Relaxed structures from a DFT study of Cu on La's site in La2O3 (P-3m1)

They can include metastable forms and reference structures, such as a clean host or a free molecule. Learned potentials proposed many of the starting structures, and made any amorphous part.

A periodic cell (CuLa47O72, charge -2), relaxed in HSE06:
120
Lattice="0 13.6321 0 11.8057 -6.816 0 0 -6.816 -12.254" pbc="T T T"
O 3.927 0.099 -12.252
O 7.937 -6.863 -12.198
O 5.866 -3.432 -12.226
O 1.972 -3.031 -12.166
O 0.019 0.043 -12.233
O 7.862 -0.007 -12.213
O 5.912 3.374 -12.235
O 4.204 -6.988 -12.14
O 11.563 -0.153 -12.117
La 11.802 -11.348 -10.779
La 3.945 -4.516 -10.794
La 1.972 5.734 -10.821
La 5.888 -7.96 -10.73
La 9.822 -7.964 -10.739
La 7.877 -4.581 -10.728
La 5.929 -1.155 -10.747
La 1.963 -1.112 -10.713
La 9.867 -1.142 -10.724
La 7.864 2.233 -10.718
La 0.005 2.263 -10.7
La 3.947 2.271 -10.705
O 1.976 -5.622 -10.171
O 7.883 -9.15 -10.085
O 11.786 -9.08 -10.051
O 5.906 -5.66 -10.059
O 9.858 -5.692 -10.053
O 7.879 -2.327 -10.095
O 3.958 -2.244 -10.065
O 5.893 1.121 -10.053
O 1.977 1.203 -10.062
O 0.044 4.511 -10.06
O 3.901 4.521 -10.055
O 9.84 1.153 -10.045
O 5.982 -1.175 -8.354
O 1.97 5.786 -8.405
O 9.772 -7.985 -8.337
O 5.906 -7.949 -8.266
O 7.873 -4.569 -8.273
O 0.005 -4.545 -8.311
O 3.937 -4.531 -8.339
O 9.849 -1.142 -8.274
O 7.872 2.244 -8.265
O 1.96 -1.092 -8.211
O 0.016 2.25 -8.205
O 3.939 2.265 -8.207
La 7.903 -2.3 -7.653
La 3.974 -2.239 -7.652
La 0.07 4.571 -7.657
La 1.983 7.998 -7.686
La 11.768 -9.069 -7.643
La 5.88 -5.672 -7.647
La 9.841 -5.734 -7.62
La 5.904 1.074 -7.615
La 9.854 1.13 -7.637
La 7.846 4.509 -7.645
La 3.876 4.582 -7.65
La 1.988 1.159 -7.536
O 1.959 3.757 -6.272
O 11.524 -6.982 -6.182
O 4.216 -0.186 -6.24
O 3.906 6.882 -6.156
O 7.872 -6.839 -6.068
O 1.968 -3.381 -6.095
O 5.903 -3.418 -6.112
O 9.842 -3.448 -6.054
O 7.894 -0.051 -6.103
O 9.834 3.391 -6.108
O 0.016 6.832 -6.11
O 5.928 3.397 -6.05
O 1.989 1.162 -4.947
La 9.823 -7.969 -4.604
La 7.878 -4.57 -4.587
La 3.932 -4.519 -4.598
La 11.762 -4.54 -4.631
La 1.955 -1.163 -4.641
La 5.925 -1.169 -4.625
La 9.849 -1.162 -4.586
La 7.868 2.248 -4.585
La 4.003 2.316 -4.588
La 11.801 2.275 -4.598
La 1.955 5.727 -4.639
La 5.913 5.676 -4.59
O 5.918 1.095 -3.974
O 3.92 4.591 -3.994
O 9.84 -5.688 -3.919
O 7.907 -2.309 -3.929
O 3.908 -2.243 -3.943
O 9.842 1.113 -3.936
O 0.015 4.509 -3.947
O 7.843 4.507 -3.92
O 1.97 8.006 -3.946
O 5.891 7.95 -3.938
O 0.007 11.353 -3.936
O 4.029 2.337 -2.276
O 5.934 -1.169 -2.185
O 1.955 -0.994 -2.208
O 0.112 2.195 -2.197
O 11.797 2.278 -2.168
O 9.797 5.648 -2.163
O 1.957 5.729 -2.215
O 3.937 9.135 -2.17
O 7.88 -4.569 -2.141
O 9.873 -1.17 -2.141
Cu 1.196 0.693 -2.064
O 7.853 2.234 -2.137
O 5.889 5.672 -2.141
La 9.863 -5.719 -1.496
La 7.885 -2.293 -1.506
La 3.91 -2.191 -1.514
La 5.815 1.115 -1.531
La 9.851 1.115 -1.495
La 0.087 4.488 -1.511
La 3.874 4.504 -1.536
La 7.846 4.509 -1.504
La 11.796 4.56 -1.504
La 1.976 7.98 -1.508
La 5.872 7.961 -1.497
O 1.956 10.317 -0.07
O 9.916 -3.476 -0.016
O 9.853 3.366 -0.001
